First-principles data

initially bare Si0.5Ge0.5(100), with buckled dimers (p(2×2)), after adsorbing 6.5 Br per nm², reaction 1/2 Br2(g) → Br(surface), 1.23 nm² surface cell by r²SCAN+rVV10 (remark: this method missed its lab check on metals; one random arrangement of the alloy) → mean reaction energy (from zero up to this coverage) -2.20 eV, mean reaction energy (from 4.9 per nm² up to this coverage) -2.18 eV
alpha-quartz SiO2, Si-site Au, charge -2, spin 1/2, about C1 symmetry, nucleus: Au with 4 O at 1.97 to 2.38 Å, part of the defect and with the most spin by r²SCAN on HSE06 geometries → net spin on the atom (in its Voronoi cell) 0.566 electrons
stack of amorphous Al2O3 on SnO(001), IF2 by TASK (remark: one small model of the interface; the same calculation in HSE06 missed its lab check) → valence band offset (VBM of SnO less that of amorphous Al2O3) 3.00 eV, conduction band offset (CBM of amorphous Al2O3 less that of SnO) 2.68 eV
amorphous In-Zn oxide (In:Zn = 1:1), O atom (bonded to 4 Zn at 1.89 to 1.98 Å), defect-free, quenched sample 1 by HSE06 on r²SCAN geometries (remark: such values missed their lab check; a learned potential made the glass) → quadrupole coupling C_Q of ¹⁷O 2.14 MHz
isolated neutral Si–Kr diatomic system, lowest electronic state obtained, classical binary collision, repulsive part of the potential only, energy in the centre-of-mass frame by scalar-relativistic r²SCAN (remark: not checked against measurements) → momentum-transfer cross section (at 100 eV) 3.90 Å², momentum-transfer cross section (at 300 eV) 2.16 Å², momentum-transfer cross section (at 1000 eV) 1.04 Å², momentum-transfer cross section (at 3000 eV) 0.480 Å²
gaseous HfF4(NH3), name: amminetetrafluorohafnium by ωB97M-V//ωB97X-D3(BJ) (remark: not checked against measurements) → vertical ionization energy 12.99 eV, adiabatic ionization energy (the cation is in loosely held pieces) 10.54 eV
clean C54 TiSi2(001) surface, surface Ti atom (bonded to H and 7 Si, and to C of the adsorbate; 0.1 Å below the adsorbate-free surface's top heavy atom) beside reacted Ta(NtBu)(NEt2)3 (split into C12H29N3Ta (on Si and Ti) and C4H10N (on Si and Ti)), adsorbate coverage of 0.64 per nm² by r²SCAN ΔSCF on r²SCAN+rVV10 geometries (remark: its lab check passed, but had no case like this; the thin slab distorts; the surface is metastable, as it has a lower form; other products may be lower) → core-level Ti 2p3/2 binding-energy shift (relative to the substrate's own line) 0.23 eV, initial-state part of the Ti 2p3/2 shift (relative to the substrate's own line) 0.54 eV, final-state (screening) part of the Ti 2p3/2 shift (relative to the substrate's own line) -0.31 eV
CH2CHC(O)CHCC* + O* → CHCHC(O)CHCC* + OH* on Rh(211) by optB88-vdW//rev-vdW-DF2 (remark: the same calculation in rev-vdW-DF2 missed its lab check) → activation barrier from the separately adsorbed reactants 1.31 eV
polar Pca2₁ phase of HfO2 with 12.5 cat.% Al and compensating vacancies on 3.12% of O sites, the Al filling adjacent cation planes perpendicular to b in turn, no applied stress or strain, modeled with a Hf28Al4O62 cell by DFT (PBEsol) → mean static permittivity (at fixed strain) 23.2, static permittivity along the long axis a (at fixed strain) 21.9, static permittivity along b (at fixed strain) 22.3, static permittivity along the polar axis c (at fixed strain) 25.4
β-Si3N4, Si-site vanadium, lowest-energy configuration for each charge state by HSE06 hybrid DFT (remark: not checked against measurements) → transition level above valence band (+1/0) 1.15 eV, pressure coefficient of the transition level's height above the valence band (+1/0) 12 meV/GPa, pressure coefficient of the transition level's depth below the conduction band (+1/0) 1 meV/GPa
one Ir atom on free-standing graphene with a 21.8° tilt boundary of pentagons and heptagons by HSE06+rVV10 on r²SCAN+rVV10 geometries (remark: not checked against measurements) → barrier to pass through the sheet from where it lands 4.46 eV
gas-phase reaction Sb(NEtMe)3 + H2O → Sb(NEtMe)2(OH) + HNEtMe by ωB97M(2)//PBE0-D3(BJ) (remark: not checked against measurements) → reaction enthalpy at 298 K -27.2 kJ/mol
amorphous MoO3 with 4.1 OH per nm² (a model of molybdenum's native oxide), reaction O-H* + Ru(acac)3 → O-Ru(acac)2* + Hacac (Ru(acac)3 = tris(acetylacetonato)ruthenium), 1.46 nm² cell by optB88-vdW//r²SCAN+rVV10 (remark: not checked against measurements; one patch of a glass that a learned potential made) → reaction energy (from the separated reactants to the separated products) -1.23 eV
amorphous In-Ga-Zn oxide (In:Ga:Zn = 1:1:4), O atom (bonded to 4 Zn at 1.93 to 2.01 Å), defect-free, quenched sample 1 by LAK on r²SCAN geometries (remark: such values missed their lab check; a learned potential made the glass; the sign means little, as η is near 1) → quadrupole coupling C_Q of ¹⁷O -2.50 MHz
the asymmetric 92° grain boundary (1 1 1)/(-1 5 -4) in C49 ZrSi2 by r²SCAN + Landauer transport (remark: this method missed its lab check on pure metals' clean boundaries; a lower structure may exist) → specific resistance 4.56 fΩ m², mean electron reflection probability (incident from the (1 1 1) grain) 59.7 %, mean electron reflection probability (incident from the (-1 5 -4) grain) 62.9 %, Landauer conductance per area 0.1345 ×10¹⁵ S/m²
perovskite (SrTiO3)_4 cell with 1 O missing and Sc occupying 2 of the Ti positions, most favorable arrangement found, cell and ions relaxed, space group Cm (No. 8), referred to pseudo-cubic axes a ≤ b ≤ c by DFT-LDA (remark: not checked against measurements) → lattice constant a 3.897 Å, lattice constant b 3.936 Å, lattice constant c 3.988 Å, volume per formula unit 61.15 Å³, mean bond angle at the anions that join octahedra 162.6 degrees, largest deviation of a cell angle from 90° 1.2 degrees